DFT results

A two-dimensional (2D) nanosheet of WSeS [C2/m] (1L nanosheet) was studied in LDA, where its E_vac − E_VBM equals 5.59 eV.
A Sb substitutional on Te (next to 1 Nb and 2 W) in a sheet of NbWTe4 (in-plane biaxial strain ε = +3%, substitution fraction 1/24) was studied in PBE, where its cell length a equals 3.713 Å, its b-axis lattice constant equals 6.434 Å, its thickness d from the bottommost to the topmost atom equals 3.742 Å, its mean dopant–neighbour distance over the 3 closest atoms equals 2.801 Å and its change in the in-plane area per atom equals 0.000 %.